crystal & symmetry & method & remark & enthalpy of formation [eV atom⁻¹] \\
\hline
SnCd$_4$SiO$_8$ & #10 & LAK & doubtful: it includes the strain energy of another functional's geometry & -1.78 \\